DFT results

We ran r2SCAN+rVV10 on FrCmSe2 (R-3m, No. 166) and found that its mean Bader charge (Fr) is 0.78 e, its mean Bader charge (Cm) is 1.79 e and its mean Bader charge (Se) is -1.28 e.

We ran r2SCAN meta-GGA on Ca2RhZn3 (R-3m) and found that its permittivity at 633 nm (ε1) is -8.6 and its permittivity at 633 nm (ε2) is 13.

We ran r2SCAN meta-GGA on MgIn2GaSn2 (Ibam, No. 72) and found that its electrons per atom (filled shells, Ga 4p) is 1.9, its band centre from the Fermi level (filled shells, Ga 4p) is -4.26 eV, its electrons per atom (filled shells, Sn 5s) is 1.4, its band centre from the Fermi level (filled shells, Sn 5s) is -7.16 eV, its electrons per atom (filled shells, Sn 5p) is 2.9 and its band centre from the Fermi level (filled shells, Sn 5p) is -2.97 eV.

When CH3N5 (P212121, No. 19) is calculated with r2SCAN+rVV10, the distance to the next valence band is 0.00 eV.

When Ba3Y2WO9 (P-3m1, No. 164) is calculated with HSE06 hybrid DFT, the computed least direct gap is 3.95 eV, the computed band gap with spin-orbit coupling is 3.82 eV and the computed least direct gap with spin-orbit coupling is 3.89 eV.

When Tb4RhCd (F-43m, No. 216) is calculated with r2SCAN meta-GGA, the field gradient Vzz (Rh) is 11.4 ×10²¹ V/m², the field gradient's asymmetry (Rh) is 0.00, the field gradient Vzz (Cd) is 1.92 ×10²¹ V/m² and the field gradient's asymmetry (Cd) is 0.00.

We ran r2SCAN meta-GGA on TaPd5Pt2 (Pbam) and found that its interband ε2 (0.5 eV) is 70, its interband ε2 (0.75 eV) is 65, its interband ε2 (1 eV) is 62, its interband ε2 (1.25 eV) is 56, its interband ε2 (1.5 eV) is 46 and its interband ε2 (2 eV) is 32.

When Ti4AsSe5 (C2/m) is calculated with r2SCAN meta-GGA, the largest spin moment within a sphere is 0.21 μB.

We ran r2SCAN meta-GGA on CaLa3Zn2 (Pmc21) and found that its states at the Fermi level is 0.77 per eV per atom.

When Cd2Si2As3P (C2, No. 5) is calculated with r2SCAN meta-GGA, the shear modulus is 36.5 GPa, the Young's modulus is 93.5 GPa, the Poisson ratio is 0.28, the density is 4.80 g/cm³, the hydrostatic bulk modulus is 71.7 GPa and the universal anisotropy index is 0.73.

We ran r2SCAN meta-GGA on Sr2Pd6PTe (Pmmn) and found that its states at Fermi level with spin-orbit coupling is 0.32 per eV per atom.

We ran r2SCAN meta-GGA on EuIr2B2 (Fddd) and found that its reflectance (450 nm) is 39 %, its reflectance (550 nm) is 39 %, its reflectance (633 nm) is 38 % and its reflectance (650 nm) is 38 %.

We ran r2SCAN meta-GGA on W3MoB4 (Imm2) and found that its bulk modulus is 353 GPa.

When Ba2Au4Ge3Sb (P-4m2, No. 115) is calculated with r2SCAN meta-GGA, the reflectance (450 nm) is 49 %, the reflectance (550 nm) is 47 %, the reflectance (633 nm) is 48 % and the reflectance (650 nm) is 50 %.

When K2NpCl7 (C2/c, No. 15) is calculated with r2SCAN+U, the formation energy is -1.88 eV per atom.

When Nb2VRu5 (Pbam, No. 55) is calculated with r2SCAN meta-GGA, the elastic constant (C11) is 447 GPa, the elastic constant (C12) is 176 GPa, the elastic constant (C13) is 203 GPa, the elastic constant (C22) is 445 GPa, the elastic constant (C23) is 189 GPa and the elastic constant (C33) is 397 GPa.